When a free-standing 0.84 nm diameter [111] nanowire of AlCo (Pm3̄m) (24 atoms/cell, cell formula Al₁₂Co₁₂) is calculated with RPBE on rescaled PBEsol geometries (remark: this method missed its lab check on elements' work functions), the work function is 4.46 eV. We ran rev-vdW-DF2//r²SCAN+rVV10 on initially bare Ru(0001), after adsorbing 1.3 N per nm² (0.76 nm² cell) (remark: r2SCAN+rVV10 missed its lab check on level shifts) and found that its work function is 5.34 eV and its change in work function from the unmodified surface is 0.11 eV.